DFT results

Formula; Method; Remark; E_a from the adsorbed reactant [eV]
the reaction CHCCHC* → 2 CHC* on Ru(10-15); r²SCAN+rVV10//rev-vdW-DF2; the same calculation in rev-vdW-DF2 missed its lab check; 1.07